Within GGA-PBEsol, tetragonal (P42/nmc) Hf0.25Zr0.75O2 with Al on 12.5% of the cation sites and compensating vacancies on 3.12% of the O sites (stress-free, one quasi-random Zr21Hf7Al4O62 cell) (remark: not checked against measurements; the tetragonal cell is distorted, and is tetragonal only on average) is found to have a pseudocubic short-axis length of 5.032 Å, a length of the middle pseudocubic axis of 5.062 Å and a largest pseudocubic lattice parameter of 5.132 Å.
lanthanum and niobium co-doped ZrO2, antipolar orthorhombic phase (Pbca), at 6.25% and 6.25% of cation sites, respectively (coherent with the (001) plane of the polar phase at -2% biaxial strain, in its own most stable orientation, one SQS supercell (Zr28La2Nb2O64)) was studied in r2SCAN+rVV10 (remark: not checked against measurements), where its pseudocubic short-axis length equals 4.995 Å, its length of the middle pseudocubic axis equals 5.187 Å and its largest pseudocubic lattice parameter equals 5.283 Å.
magnesium and tungsten co-doped ZrO2, antipolar orthorhombic phase (Pbca), at 3.12% and 3.12% of cation sites, respectively (fully relaxed Zr30MgWO64 supercell, one special quasi-random structure) was studied in r²SCAN (remark: not checked against measurements), where its pseudocubic short-axis length equals 5.036 Å, its length of the middle pseudocubic axis equals 5.091 Å and its largest pseudocubic lattice parameter equals 5.257 Å.
Within r²SCAN, Be-doped tetragonal (P42/nmc) HfO2 with Be on 3.12% of cation sites and compensating vacancies on 1.56% of O sites (coherent with the (111) plane of the polar phase at 0% biaxial strain, in its own most stable orientation, one SQS supercell (Hf31BeO63)) (remark: not checked against measurements; the tetragonal cell is distorted, and is tetragonal only on average) is found to have a pseudocubic short-axis length of 5.059 Å, a length of the middle pseudocubic axis of 5.084 Å and a largest pseudocubic lattice parameter of 5.184 Å.
Within LDA, the tetragonal polymorph of ZrO2 (P42/nmc) with 9.38% of its cation sites taken by Ga and 9.38% by V (fully relaxed Zr26Ga3V3O64 supercell, one special quasi-random structure) (remark: not checked against measurements; the tetragonal cell is distorted, and is tetragonal only on average) is found to have a pseudocubic short-axis length of 4.986 Å, a length of the middle pseudocubic axis of 5.000 Å and a largest pseudocubic lattice parameter of 5.182 Å.
Within r²SCAN, tetragonal (P42/nmc) ZrO2 with Al on 12.5% of the cation sites and compensating vacancies on 3.12% of the O sites, with the dopants filling adjacent cation planes in turn, normal to the polar phase's c axis (stress-free, Zr28Al4O62 cell) (remark: not checked against measurements; the tetragonal cell has distorted in this method) is found to have a pseudocubic short-axis length of 5.056 Å, a length of the middle pseudocubic axis of 5.087 Å and a largest pseudocubic lattice parameter of 5.236 Å.
Within r²SCAN, Mg-doped Pbcn HfO2 with 3.12% of the cation sites substituted, charge-compensating vacancies on 1.56% of the O sites and additional uncompensated vacancies on 1.56% of the O sites (fully relaxed Hf31MgO62 supercell, one special quasi-random structure) (remark: not checked against measurements) is found to have a pseudocubic short-axis length of 4.906 Å, a length of the middle pseudocubic axis of 5.215 Å and a largest pseudocubic lattice parameter of 5.721 Å.
Within r²SCAN, Sc:HfO2 in the antipolar Pbca phase, 12.5 cation% Sc, with compensating V_O on 3.12% of O sites (coherent with the (111) plane of the polar phase at +2% biaxial strain, in its own most stable orientation, one SQS supercell (Hf28Sc4O62)) (remark: not checked against measurements) is found to have a pseudocubic short-axis length of 5.086 Å, a length of the middle pseudocubic axis of 5.097 Å and a largest pseudocubic lattice parameter of 5.260 Å.